Crystal, Symmetry, Functional, POP share of the total electron scattering rate at 300 K (pure crystal) [%], "Thermoelectric power factor (PF) anisotropy ratio, best/worst axis, with electron doping optimised for the best axis (AMSET, T = 300 K)", "n-type PF_max at 300 K (AMSET, best axis) [μW/(cm K²)]", Electrical conductivity σ calculated with AMSET for 10¹⁹ cm⁻³ electron doping at 300 K [S/cm], μ_n from AMSET at 300 K and 10¹⁹ electrons/cm³ [cm2/V·s]
rhombohedral Bi2SeS2, R-3m, "AMSET without the carriers' screening of phonons (r2SCAN's bands fitted to HSE06's, with spin-orbit coupling)", 98, 8.7, 4.5, 230, 143
chalcopyrite NaPN2, I-42d, "AMSET without the carriers' screening of phonons (r2SCAN's bands fitted to HSE06's, with spin-orbit coupling)", 79, 1.8, 2.5, 31, 20
tetragonal Ag2ZnSiTe4, I-4, "AMSET without the carriers' screening of phonons (r2SCAN's bands fitted to HSE06's, with spin-orbit coupling)", 92, 1.6, 9.5, 404, 252
tetragonal germanium disulfide (GeS2), I-42d, "AMSET without the carriers' screening of phonons (r2SCAN's bands fitted to HSE06's, with spin-orbit coupling)", 97, 1.9, 8.8, 22, 14